Calculations on Zr-site Fe in monoclinic ZrO₂ in P2₁/c (charge -1, 5 unpaired electrons, no free-carrier scattering, 1e20 defects/cm³) with PBEsol (partly with r²SCAN force constants) + T-matrix and Boltzmann transport (remark: the same calculation in r2SCAN missed its lab check on dopants that give free carriers; leaves out scattering by the defect's spin or reorientation; the host's anharmonic force constants fit less well than usual) yield a mean inverse phonon lifetime at 1.5 THz from the defect mass difference alone of 0.077 ns⁻¹, a mean inverse phonon lifetime at 2 THz from the defect mass difference alone of 0.24 ns⁻¹, a mean inverse phonon lifetime at 3 THz from the defect mass difference alone of 1.6 ns⁻¹, a mean inverse phonon lifetime at 4 THz from the defect mass difference alone of 5.1 ns⁻¹, a mean inverse phonon lifetime at 6 THz from the defect mass difference alone of 19 ns⁻¹ and a mean inverse phonon lifetime at 8 THz from the defect mass difference alone of 23 ns⁻¹.
With r²SCAN on r²SCAN+rVV10 geometries, we obtain for an F atom (bonded to Si of the surface; F-surface Si 1.61 Å) of reacted XeF2 (split into Xe (with no bond to the surface) and 2 × F (on Si)) on Si(111), with one Cl on each top Si atom (coverage 0.87 per nm²) (remark: other products may be lower) an initial-state Bader charge of F (no core hole) of -0.85 e, a net Bader charge of the core-ionized fluorine atom, core-hole charge included of -0.06 e and a Bader electrons gained by the adsorbate upon core-hole creation (overestimates the charge transfer) of 0.20.
With CCSD(T)//ωB97X-D3(BJ), we obtain for electron-impact ion-pair formation from gas-phase W(CO)₄ producing W(CO)₃⁻ and CO⁺ (remark: not checked against measurements) a 0 K thermochemical limit for the reaction of 13.89 eV.
With r2SCAN meta-GGA, we obtain for a defect pair of a vacant Ga site and P-site O in cubic GaP (charge 0, C3v symmetry, local vibrational mode: the 2nd highest of 2, in a phonon gap) a mode kinetic energy fraction on the defect O of 0.68, a squared amplitude of the normalized mass-weighted eigenvector on a Ga atom 2.00 Å from the defect O, largest of 3 such values of 0.06, a 2nd largest fractional contribution to the mode kinetic energy among the 3 Ga neighbours 2.00 Å away from the O of the defect of 0.06, a 3rd largest fractional contribution to the mode kinetic energy among the 3 Ga neighbors 2.00 Å away from the O of the defect of 0.06 and a vibration angle of the defect's O atom from a ⟨111⟩ direction of 0 degrees.
Calculations on an ordered monolayer of the silanetriol C7H10O3Si (O-H* + R-Si(OH)3 → O-Si(OH)2R* + H2O, R = benzyl) on (0001) plane of low quartz (α-SiO₂) with a silanol number of 9.7 OH/nm² (all geminal) (3.25 molecules per nm², 2 per cell) with optB88-vdW on rev-vdW-DF2 geometries (remark: this kind of calculation missed its lab check; such changes were mostly too negative; the silanes aren't cross-linked) yield a vacuum level shift ΔE_vac on coating, excluding band bending of -0.63 eV.
With PBEsol on HSE06 geometries, we obtain for Ti-site Mo in rutile TiO₂ (charge 0, spin 1, about C2h symmetry, nucleus: Mo with 6 O at 1.97 to 2.05 Å, part of the defect and with the most spin) (remark: transition-metal guests' couplings missed their lab check; the orbital term is left out, and may be large) an A_iso(⁹⁵Mo) of 41.5 MHz and a molybdenum-95 axial hyperfine coupling b (A∥ = a + 2b) of -12.9 MHz.
Calculations on the etch step *Al + *OH + HI(g) → *Al-I + H2O(g) (HI turning OH into H2O) on α-Al₂O₃(0001) covered by 5.1 terminal OH and 5.1 bridging OH groups per nm² (1.37 nm² cell) with HSE06-D3(BJ)//r²SCAN+rVV10 (remark: not checked against measurements; a higher saddle may lie on the way; the saddle covers only a later part of the step; the saddle may be that of another motion) yield an energy barrier measured from the path's initial state of 0.01 eV, an energy of the transition state with respect to the infinitely separated reactants of -0.95 eV and an overall activation energy (maximum energy rise from any state to any later state, desorption included) of 0.72 eV.
Calculations on Al-site Ir in AlGaSb₂ in P4̄m2 (an ordered alloy) with HSE06 hybrid DFT yield a nearest-neighbour Ir–Sb distance, charge state -2 of 2.55 Å and a distance of the Ir atom from the lattice site, charge -2 of 0.17 Å.